Calculated properties

crystal	space group	expt.	theory	result
tetragonal SrTiPt	P4/nmm	-	r2SCAN meta-GGA	absolute value of the nuclear quadrupole coupling constant of titanium 16.0 MHz; highest Ti NQR frequency 3.42 MHz
triclinic ScPS4	P-1	-	r2SCAN+rVV10	hole mass m_h at 6° off the b-axis 1.1 m_0; hole effective mass m_h* at 6° from the (001) normal 1.4 m_0; hole effective mass at 2° from the normal to the bc plane 2.7 m_0
CrNbMoO6	C2/c	-	r2SCAN+U	bulk elastic modulus 224 GPa
hexagonal Nb6CoSn2	P-62m	-	r2SCAN meta-GGA	volume 18.2 Å^3/atom
tetragonal VCrGa	I4mm	-	r2SCAN meta-GGA	energy above the convex hull 0.0 meV atom⁻¹; cohesive energy 3.87 eV per atom; density ρ 6.93 g cm⁻³
Pr3Ni6Ga2	Im-3m	-	r2SCAN meta-GGA	mean atoms-in-molecules (AIM) charge on Pr 1.18 e; mean atoms-in-molecules (AIM) charge on Ni -0.48 e; mean atoms-in-molecules (AIM) charge on Ga -0.30 e
monoclinic Rb3VO3S	P2_1/m	-	HSE06 hybrid DFT	computed direct gap E_g^dir 4.39 eV; computed band gap including spin-orbit coupling 4.38 eV
orthorhombic Y2Fe5Al5	Pmmm	-	r2SCAN meta-GGA	Y 4d electron count per atom (filled states) 2.3; mean energy of the filled yttrium 4d states measured from the Fermi level -2.06 eV; Fe 3d electron count per atom (filled states) 6.8; mean energy of the filled iron 3d states measured from the Fermi level -2.43 eV; Al 3p electron count per atom (filled states) 2.4; mean energy of the filled aluminum 3p states measured from the Fermi level -3.13 eV
tetragonal ZrTiPd	I4mm	-	r2SCAN meta-GGA	volume 18.0 Å^3/atom
In4Sn3O12	P1	In4Sn3O12 (rhombohedral, R-3): density 7.303 g/cm³ (calculated X-ray density, X-ray diffraction)	r2SCAN meta-GGA	modulus of rigidity 66.9 GPa; Young modulus 179 GPa; ν 0.34; density ρ 7.24 g cm⁻³; bulk modulus −V(∂P/∂V) 180 GPa; A^U 0.83
tetragonal U3Si2C2	I4/mmm	-	r2SCAN meta-GGA	local magnetic moment on C -0.08 μB
monoclinic BaCo2Sn2	C2/c	-	r2SCAN meta-GGA	formation enthalpy -0.14 eV per atom